DFT results

With rev-vdW-DF2//r2SCAN+rVV10, we obtain for the etch step (*O)SnF3 + HCl(g) → *OH + SnClF3(g) (HCl breaking the last Sn-O back bond; once the site has reacted with 2 HF; Sn in place of the reacting Si atom; the site also has a dative bond to *OH) on α-cristobalite SiO₂(101) surface with 4.9 single silanols/nm² (simulation cell of 1.63 nm²) (remark: not checked against measurements) an adsorption energy E_ads before reaction (negative = exothermic) of -0.41 eV, a ΔE (separated reactants → separated products) of 0.39 eV and a rxn energy (sep. reactants → sep. products, best site found) of 0.29 eV.